First-principles data

Crystal  Space group  Case  Functional  Remark  Result
rocksalt lead telluride  -  (110) surface plane, 6.8 Å film  r2SCAN+rVV10  doubtful: it includes the strain energy of another functional's geometry  surface energy per unit area 0.62 J m-2
HfNH  F$\bar{4}$3m, No. 216  -  PBEsol  -  volume 9.9 Å³ per atom